antipolar orthorhombic (Pbca) ZrO2 with Mg on 6.25% of the cation sites and W on 6.25% of the cation sites, stress-free, one quasi-random Zr28Mg2W2O64 cell by r2SCAN+rVV10 => CN_eff(Mg) 6.5, mean interatomic distance from Mg to its bonded neighbors 2.173 Å, CN_eff(Zr) 6.7, mean interatomic distance from Zr to its bonded neighbors 2.143 Å, CN_eff(W) 6.6, mean interatomic distance from W to its bonded neighbors 1.980 Å
amorphous oxide of Ga and Zn in the atomic ratio 1:1, O atom (bonded to 2 Ga and 1 Zn; 1.75 Å from the defect) at interstitial H (charge +1; as a hydroxyl; nearest metals Ga at 2.4 Å, Zn at 2.4 Å, Ga at 2.7 Å, Ga at 2.7 Å and Zn at 2.9 Å) by DFT (r2SCAN) (remark: such values missed their lab check; a learned potential made the glass; includes a lasting rearrangement of the glass) => ¹⁷O quadrupolar coupling constant C_Q -4.11 MHz, asymmetry parameter η of the electric field gradient tensor 0.52
amorphous mixed oxide of indium, gallium and zinc in the atomic proportions 5:1:6, Zn atom (bonded to 5 O; 3.03 Å from the defect) at an O vacancy with one H 3.7 Å away (charge -1; as H on metal; the missing O was bonded to 2 In and 2 Zn; the metals nearest to the vacant site are Zn at 1.8 Å, In at 2.0 Å, Zn at 2.3 Å, In at 2.7 Å and In at 3.4 Å) by HSE06 on r2SCAN geometries (remark: such values missed their lab check; a learned potential made the glass; it may ionize in a larger cell; metals trap two of the electrons, and in HSE06 such forms are almost never as stable as charge +1) => ⁶⁷Zn NQCC (C_Q) 18.5 MHz
inverse spinel Zn2SnO4 in P4_122, Co-for-Sn substitution (Co(Sn)) by hybrid DFT (HSE06) (remark: this charge state isn't settled) => shortest Co–O bond length, q = +3 1.77 Å, Co off-site displacement, q = +3 0.33 Å, shortest Co–O bond length, q = 0 1.86 Å, Co off-site displacement, q = 0 0.05 Å, shortest Co–O bond length, q = -1 1.92 Å, Co off-site displacement, q = -1 0.06 Å
a-Al2O3/a-SiO2 interface with a nearby oxygen vacancy, 6.1 Å into the amorphous SiO2 from interface 1, total charge 0, reaction: among the atoms of Si-Si + H2O, a step that breaks O-H and forms Si-H by HISS (remark: one path at one site in one model; may include a change elsewhere in the stack; not checked against measurements) => final-state energy relative to the isolated neutral site and gas-phase H2O -4.12 eV
elementary step SiHI2* → SiI2* + H* on the Si termination of Mo3Si(110) at 4.4 nm⁻² Cl precoverage, slab cell with a surface area of 1.35 nm² by RPBE//rev-vdW-DF2 => reverse barrier referenced to the products adsorbed separately 0.10 eV
RuAl in Pm-3m, randomly placed F atoms on Ru sites, 6.1 per 100 lattice sites, or 12% of the Ru sites by LDA on PBEsol geometries (remark: many defects may have changed form on relaxing; not fully relaxed) => density of states at the Fermi level 0.72 states/(eV atom)
thermal ALD recipe for Ir on Ir(100) (Ir(acac)3 dose, purge, N2H4 dose, purge), doses: 10 Pa for 2 s then 100 Pa for 10 s, with 5 s purges, acac: acetylacetonate by a mean-field microkinetic model on r2SCAN+rVV10//rev-vdW-DF2 (worse than guessing on published processes) (remark: this model missed its lab check; the model has no sink for the precursor's carbon, so any that stays limits growth; saturation is unsure, as dense layers rebuild the surface; self-limited growth) => net Ir GPC at 400 °C 0.34 atoms/nm²
rutile TiO2 in P4_2/mnm, W-for-Ti substitution (W(Ti)), total spin moment of 1 μB in the +1 charge state and 2 μB in the 0 charge state by hybrid DFT (HSE06) (remark: depends on the cell's size) => (+1/0) charge transition level above the VBM 3.13 eV, (+1/0) charge transition level below the CBM 0.29 eV
RuTi in Pm-3m, Na-for-Ru substitution (Na(Ru)), rich limits from the elemental reference phases or the onset of spontaneous vacancy formation, neglecting secondary compound phases by DFT (r2SCAN) (remark: not checked against measurements) => Na impurity formation energy in the Ru-rich limit, referenced to bulk Na 4.28 eV, Na impurity formation energy in the Ti-rich limit, referenced to bulk Na 2.58 eV
HCOOH* → COOH* + H* on acac-precovered Rh(111) (1.3 acac/nm²), 1.57 nm² cell, acac: acetylacetonate by rev-vdW-DF2 (remark: not checked against measurements) => reaction energy with each species adsorbed separately -0.72 eV
Cu in Fm-3m, solute Mg on the (111) surface, unreconstructed, with the B step (close-packed, with a triangular microfacet), on the vicinal (332) surface with terraces 11.7 Å wide, one Mg per 7.6 Å of step, with Mg as an adatom on the terrace, in an fcc hollow by DFT (PBEsol) (remark: not checked against measurements; on a coarse k-mesh) => relative energy ΔE with respect to the preferred terrace adatom site 0.02 eV
antipolar orthorhombic (Pbca) ZrO2 with Al on 12.5% of the cation sites and compensating vacancies on 3.12% of the O sites, with the dopants filling adjacent cation planes in turn, normal to the polar phase's a axis, variable-cell relaxation to zero stress, Zr28Al4O62 supercell by r2SCAN+rVV10 (remark: not checked against measurements; the polar phase is strongly distorted) => relative energy (polar Pca2_1 phase = 0) 11.7 meV per formula unit
Sn/wurtzite ZnO(10-10) (single adatom, bare surface), unreacted with the surface by r2SCAN+rVV10 (remark: this method missed its lab check; rests on an intact structure that is metastable against reacting with the surface) => energy required to remove the adatom from the surface to vacuum as a free atom 2.41 eV
substitutional Ta at the Ti site 2.8 Å below the Si/Ti-terminated C54-TiSi2(131) surface, a < b < c setting by RPBE on rescaled rev-vdW-DF2 geometries (remark: the same calculation in rev-vdW-DF2 missed its lab check on pure metals) => substitutional energy of Ta at the Ti site (μ_Ta and μ_Ti from the pure solids) 0.14 eV, E_seg (vs. equivalent site 4.6 Å deep, negative when this site is preferred) -0.01 eV
bare Ru(0001) surface, band of the C-H stretch of CH3 bonded to C (the higher in wavenumber of 2 such; 2 modes per cell) at the reacting site after the step SiH3(NiPr2) → SiH3* + NiPr2*, 1.0 nm² per periodic cell by r2SCAN+rVV10 (remark: the product may have lower forms) => average bond length for the stretching mode 1.094 Å, k∥ (Cartesian, interatomic, along the bond) 29.6 eV/Å²